Calculated properties

LiZn2GaS4 (space group I-42m) / DFT (r2SCAN) / formation energy from the elements -1.09 eV atom⁻¹
RbUO3Cl (space group P21/m), uniaxial [100] strain of +2% / PBEsol+SOC / calculated E_g (direct) 1.374 eV